Simulation summary

DFT (r2SCAN) gives an O atom (bonded to 2 In and 2 Zn; 3.47 Å from the defect) at interstitial H (charge -1; as H on metal; nearest metals In at 1.9 Å, In at 1.9 Å, In at 3.1 Å, Zn at 3.1 Å and Zn at 3.2 Å) in amorphous In-Zn mixed oxide with a molar In-to-Zn ratio of 1:2 (remark: such values missed their lab check; a learned potential made the glass; usually not the lowest form at this charge) a ¹⁷O NMR quadrupolar coupling parameter C_Q of -1.06 MHz and an electric-field-gradient (EFG) asymmetry η of 0.86.
LAK on r2SCAN geometries gives an O atom (bonded to 1 In, 1 Ga and 2 Zn at 1.93 to 2.28 Å) in amorphous InGaZnO4 (defect-free, quenched sample 1) (remark: such values missed their lab check; a learned potential made the glass) a ¹⁷O NMR quadrupolar coupling parameter C_Q of -1.70 MHz.
DFT (r2SCAN) predicts that an O atom (bonded to 4 In; 3.24 Å from the defect) at an O vacancy (charge 0; the missing O was bonded to 4 In; nearest metals In at 1.6 Å, In at 2.1 Å, In at 2.1 Å and In at 2.7 Å) in a-In<sub>2</sub>O<sub>3</sub> (remark: such values missed their lab check; a learned potential made the glass; it may ionize in a larger cell) has a ¹⁷O NMR quadrupolar coupling parameter C_Q of -3.21 MHz and an electric-field-gradient (EFG) asymmetry η of 0.38.
DFT (r2SCAN) gives an O atom (bonded to 2 In and 1 Ga at 1.82 to 2.12 Å) (the lower in coupling of 2 such) in amorphous In-Ga-Zn-O (In:Ga:Zn = 3:2:1) (defect-free, quenched sample 1) (remark: such values missed their lab check; a learned potential made the glass) a ¹⁷O NMR quadrupolar coupling parameter C_Q of 5.42 MHz and an electric-field-gradient (EFG) asymmetry η of 0.58.
HSE06 on r2SCAN geometries gives an O atom (bonded to 3 Ga and 1 Zn; 2.79 Å from the defect) at an O vacancy holding two H (charge 0; as two H on metals; the missing O was bonded to 1 Ga and 3 Zn; nearest metals Ga at 1.8 Å, Zn at 2.0 Å, Zn at 2.2 Å, Zn at 2.2 Å and Ga at 3.0 Å) in amorphous In-Ga-Zn-O (In:Ga:Zn = 1:3:2) (remark: such values missed their lab check; a learned potential made the glass) a ¹⁷O NMR quadrupolar coupling parameter C_Q of -2.28 MHz.
DFT (r2SCAN) gives an O atom (bonded to 3 In and 1 Zn; 3.44 Å from the defect) at an O vacancy holding two H (charge +2; as one H on metal and a hydroxyl; the missing O was bonded to 4 In; nearest metals In at 2.0 Å, In at 2.3 Å, In at 2.4 Å, In at 2.7 Å and In at 3.6 Å) in amorphous In-Ga-Zn oxide (In:Ga:Zn = 2:1:1) (remark: such values missed their lab check; a learned potential made the glass) a ¹⁷O NMR quadrupolar coupling parameter C_Q of -3.80 MHz and an electric-field-gradient (EFG) asymmetry η of 0.43.
LAK on r2SCAN geometries gives an O atom (bonded to 1 In and 2 Ga at 1.86 to 2.16 Å) in amorphous In-Ga mixed oxide with a molar In-to-Ga ratio of 1:5 (defect-free, quenched sample 2) (remark: such values missed their lab check; a learned potential made the glass) a ¹⁷O NMR quadrupolar coupling parameter C_Q of 5.30 MHz.
DFT (r2SCAN) gives an O atom (bonded to 3 In and 1 Ga; to 2 In and 1 Ga without the defect; 3.65 Å from the defect) at an O vacancy holding two H (charge 0; as two H on metals; the missing O was bonded to 4 In; nearest metals In at 2.1 Å, In at 2.2 Å, In at 2.6 Å, In at 2.6 Å and In at 3.5 Å) in amorphous In-Ga mixed oxide with a molar In-to-Ga ratio of 2:1 (remark: such values missed their lab check; a learned potential made the glass) a ¹⁷O NMR quadrupolar coupling parameter C_Q of -2.97 MHz and an electric-field-gradient (EFG) asymmetry η of 0.61.
DFT (r2SCAN) gives an O atom (bonded to 1 In and 3 Zn; 3.10 Å from the defect) at an O vacancy (charge 0; the missing O was bonded to 2 In and 2 Zn; nearest metals Zn at 1.6 Å, In at 2.0 Å, Zn at 2.1 Å, In at 2.3 Å and Zn at 3.4 Å) in amorphous In-Zn mixed oxide with a molar In-to-Zn ratio of 1:1 (remark: such values missed their lab check; a learned potential made the glass; it may ionize in a larger cell) a ¹⁷O NMR quadrupolar coupling parameter C_Q of 1.45 MHz and an electric-field-gradient (EFG) asymmetry η of 0.18.
LAK on r2SCAN geometries gives an O atom (bonded to 3 Ga; 2.82 Å from the defect) at an O vacancy holding one H (charge -1; as H on metal; the missing O was bonded to 4 Ga; nearest metals Ga at 1.2 Å, Ga at 1.5 Å, Ga at 3.2 Å, Ga at 3.4 Å and Ga at 3.4 Å) in amorphous Ga2O3 (remark: such values missed their lab check; a learned potential made the glass; metals trap two of the electrons, and in HSE06 such forms are almost never as stable as charge +1) a ¹⁷O NMR quadrupolar coupling parameter C_Q of 5.29 MHz.
DFT (r2SCAN) gives an O atom (bonded to 2 Ga and 1 Zn; 3.33 Å from the defect) at an O vacancy (charge +2; the missing O was bonded to 1 In and 2 Ga; nearest metals Ga at 2.2 Å, In at 2.3 Å, Ga at 2.4 Å, Ga at 3.4 Å and Zn at 3.5 Å) in amorphous In-Ga-Zn-O (In:Ga:Zn = 2:3:1) (remark: such values missed their lab check; a learned potential made the glass) a ¹⁷O NMR quadrupolar coupling parameter C_Q of 5.56 MHz and an electric-field-gradient (EFG) asymmetry η of 0.46.
DFT (r2SCAN) predicts that an O atom (bonded to 4 In; 3.27 Å from the defect) at an O vacancy holding two H (charge +2; as one H on metal and a hydroxyl; the missing O was bonded to 3 In; nearest metals In at 1.8 Å, In at 2.2 Å, In at 2.3 Å, In at 3.7 Å and In at 3.7 Å) in amorphous In-Ga mixed oxide with a molar In-to-Ga ratio of 3:1 (remark: such values missed their lab check; a learned potential made the glass; the sign means little, as η is near 1) has a ¹⁷O NMR quadrupolar coupling parameter C_Q of -0.68 MHz and an electric-field-gradient (EFG) asymmetry η of 0.94.